orthorhombic Ba3SeS2 in Immm
functional: r2SCAN+rVV10
elastic stiffness constant C11: 76.7 GPa
elastic stiffness constant C12: 15.7 GPa
elastic stiffness constant C13: 41.1 GPa
elastic stiffness constant C22: 101 GPa
elastic stiffness constant C23: 15.6 GPa
elastic stiffness constant C33: 76.7 GPa

Sc4As2PSe in P2/m
functional: r²SCAN
elastic stiffness constant C11: 178 GPa
elastic stiffness constant C12: 47.1 GPa
elastic stiffness constant C13: 58.4 GPa
elastic stiffness constant C22: 177 GPa
elastic stiffness constant C23: 59.1 GPa
elastic stiffness constant C33: 165 GPa

monoclinic AgAl5Te8 in C2
functional: r2SCAN+rVV10
elastic stiffness constant C44: 26.6 GPa
elastic stiffness constant C55: 12.9 GPa
elastic stiffness constant C66: 27.7 GPa
elastic stiffness constant C15: 0.4 GPa
elastic stiffness constant C25: 0.2 GPa
elastic stiffness constant C35: -0.1 GPa

cubic AuBi2 in Pa-3
functional: r2SCAN+rVV10
elastic stiffness constant C11: 109 GPa
elastic stiffness constant C12: 57.6 GPa
elastic stiffness constant C44: 16.4 GPa